DFT results

| Compound | System | Method | Remark | Result |
|---|---|---|---|---|
| CoSi₂(110) slab with Co/Si termination and an OH adsorbate layer | cell cross-section 1.21 nm^2 | rev-vdW-DF2 | not checked against measurements; lies above a mixture of thinner and denser layers in rev-vdW-DF2 | average formation energy per adsorbed species at 4.9 per square nanometre, relative to H₂O and H₂ in the gas phase -0.91 eV; average formation energy per adsorbed species at 6.6 per square nanometre, relative to H₂O and H₂ in the gas phase -0.88 eV |
| atomic C adsorbed on Ru/Si-terminated RuSi(110) (CsCl structure) | cell cross-section 0.97 nm^2 | optB88-vdW//rev-vdW-DF2 | not checked against measurements; the surface itself rearranges; at best metastable in rev-vdW-DF2 | average formation energy per adsorbed species at 14.4 per square nanometre, relative to CH₄ and H₂ in the gas phase 2.71 eV |
| adsorbed CN layer on Mo–N-terminated β-phase Mo₂N(001) | cell cross-section 1.08 nm^2 | optB88-vdW//rev-vdW-DF2 | not checked against measurements; the surface itself rearranges | adlayer energy of formation normalized per adsorbate, 10.2 adsorbates per nm², reference gases CH₄, NH₃ and H₂ 2.27 eV; adlayer energy of formation normalized per adsorbate, 11.1 adsorbates per nm², reference gases CH₄, NH₃ and H₂ 2.42 eV; adlayer energy of formation normalized per adsorbate, 13.0 adsorbates per nm², reference gases CH₄, NH₃ and H₂ 2.67 eV |
| an adlayer of CHC on Mo/Si-terminated tetragonal MoSi2(110) | 1.25 nm² cell | rev-vdW-DF2 | not checked against measurements; the surface itself rearranges | average formation energy per adsorbed species at 5.6 per square nanometre, relative to CH₄ and H₂ in the gas phase 3.19 eV; average formation energy per adsorbed species at 6.4 per square nanometre, relative to CH₄ and H₂ in the gas phase 3.38 eV; average formation energy per adsorbed species at 8.8 per square nanometre, relative to CH₄ and H₂ in the gas phase 3.73 eV |
| acac-covered Ru(101̄5) | 1.69 nm² cell, acac: acetylacetonate | rev-vdW-DF2 | not checked against measurements | adlayer energy of formation normalized per adsorbate, 0.6 adsorbates per nm², reference gases CH₄, H₂O and H₂ 2.88 eV; adlayer energy of formation normalized per adsorbate, 1.2 adsorbates per nm², reference gases CH₄, H₂O and H₂ 3.18 eV; adlayer energy of formation normalized per adsorbate, 1.8 adsorbates per nm², reference gases CH₄, H₂O and H₂ 3.23 eV; adlayer energy of formation normalized per adsorbate, 2.4 adsorbates per nm², reference gases CH₄, H₂O and H₂ 3.29 eV; adlayer energy of formation normalized per adsorbate, 3.0 adsorbates per nm², reference gases CH₄, H₂O and H₂ 3.71 eV; adlayer energy of formation normalized per adsorbate, 4.1 adsorbates per nm², reference gases CH₄, H₂O and H₂ 4.18 eV |
| fluorine adatom layer on the HfN(100) surface exposing both hafnium and nitrogen | cell cross-section 1.03 nm^2 | optB88-vdW//rev-vdW-DF2 | not checked against measurements; the program warned about an electronic state | mean formation energy per adsorbate at 1.0 per nm², against F₂(g) -5.27 eV; mean formation energy per adsorbate at 3.9 per nm², against F₂(g) -5.23 eV; mean formation energy per adsorbate at 5.8 per nm², against F₂(g) -5.14 eV; mean formation energy per adsorbate at 7.8 per nm², against F₂(g) -5.06 eV; mean formation energy per adsorbate at 9.7 per nm², against F₂(g) -5.00 eV; mean formation energy per adsorbate at 11.7 per nm², against F₂(g) -4.83 eV |
| Zr/ZrSi₂(021) adatom layer (Si-terminated substrate, axes c < a < b) | cell cross-section 0.92 nm^2 | r²SCAN+rVV10//rev-vdW-DF2 | not checked against measurements; lies above a mixture of thinner and denser layers in rev-vdW-DF2; may be too high, as it was run without spin | average formation energy per adsorbed species at 3.3 per square nanometre, referred to solid zirconium -0.20 eV; average formation energy per adsorbed species at 5.5 per square nanometre, referred to solid zirconium -0.12 eV; average formation energy per adsorbed species at 6.6 per square nanometre, referred to solid zirconium -0.16 eV; average formation energy per adsorbed species at 8.7 per square nanometre, referred to solid zirconium -0.24 eV; average formation energy per adsorbed species at 10.9 per square nanometre, referred to solid zirconium -0.17 eV |
| an adlayer of NH on Al/Sc-terminated Al3Sc(111) | 1.16 nm² cell | RPBE//rev-vdW-DF2 | not checked against measurements; lies above a mixture of thinner and denser layers in rev-vdW-DF2 | average formation energy per adsorbed species at 8.6 per square nanometre, relative to NH₃ and H₂ in the gas phase -0.66 eV; average formation energy per adsorbed species at 12.1 per square nanometre, relative to NH₃ and H₂ in the gas phase -0.50 eV |
| (CH₃)₃CN adsorbed on Mo(111) | cell cross-section 1.55 nm^2 | optB88-vdW//rev-vdW-DF2 | not checked against measurements | adlayer energy of formation normalized per adsorbate, 0.6 adsorbates per nm², reference gases CH₄, NH₃ and H₂ 1.34 eV; adlayer energy of formation normalized per adsorbate, 1.3 adsorbates per nm², reference gases CH₄, NH₃ and H₂ 1.33 eV; adlayer energy of formation normalized per adsorbate, 1.9 adsorbates per nm², reference gases CH₄, NH₃ and H₂ 1.31 eV; adlayer energy of formation normalized per adsorbate, 2.6 adsorbates per nm², reference gases CH₄, NH₃ and H₂ 1.36 eV; adlayer energy of formation normalized per adsorbate, 3.2 adsorbates per nm², reference gases CH₄, NH₃ and H₂ 1.44 eV; adlayer energy of formation normalized per adsorbate, 3.9 adsorbates per nm², reference gases CH₄, NH₃ and H₂ 1.70 eV |
| CoSi(100) slab with Co/Si termination and a SiH adsorbate layer | cell cross-section 1.17 nm^2 | rev-vdW-DF2 | not checked against measurements | average formation energy per adsorbed species at 0.9 per square nanometre, relative to SiH₄ and H₂ in the gas phase -0.48 eV; average formation energy per adsorbed species at 2.6 per square nanometre, relative to SiH₄ and H₂ in the gas phase -0.74 eV; average formation energy per adsorbed species at 5.1 per square nanometre, relative to SiH₄ and H₂ in the gas phase -0.75 eV; average formation energy per adsorbed species at 7.7 per square nanometre, relative to SiH₄ and H₂ in the gas phase -0.74 eV; average formation energy per adsorbed species at 10.2 per square nanometre, relative to SiH₄ and H₂ in the gas phase -0.66 eV; average formation energy per adsorbed species at 12.8 per square nanometre, relative to SiH₄ and H₂ in the gas phase -0.51 eV |
| C/NiSi(010) (atomic adlayer, Ni/Si-terminated surface, b < a < c) | cell cross-section 1.16 nm^2 | optB88-vdW//rev-vdW-DF2 | not checked against measurements; the surface itself rearranges; at best metastable in rev-vdW-DF2 | average formation energy per adsorbed species at 12.1 per square nanometre, relative to CH₄ and H₂ in the gas phase 2.50 eV; average formation energy per adsorbed species at 13.9 per square nanometre, relative to CH₄ and H₂ in the gas phase 2.65 eV |
| an adlayer of MeCp on Ir(211) | 1.82 nm² cell | optB88-vdW//rev-vdW-DF2 | not checked against measurements; a forced packing, past saturation | average formation energy per adsorbed species at 3.8 per square nanometre, relative to CH₄ and H₂ in the gas phase 5.00 eV; average formation energy per adsorbed species at 4.4 per square nanometre, relative to CH₄ and H₂ in the gas phase 5.76 eV |